Crystal  Case  Functional  Remark  ¹⁷O quadrupole coupling constant (C_Q) [MHz]
low-density amorphous InGaZnO4 (5.24 g/cm³)  O atom (bonded to 1 In, 1 Ga and 1 Zn; 3.66 Å from the defect) at interstitial H (charge -1; as a hydroxyl; nearest metals Ga at 2.6 Å, In at 2.7 Å, In at 2.7 Å, In at 2.9 Å and Zn at 3.0 Å)  LAK on r2SCAN geometries  such values missed their lab check; a learned potential made the glass; metals trap two of the electrons, and in HSE06 such forms are almost never as stable as charge +1; includes a lasting rearrangement of the glass  -5.10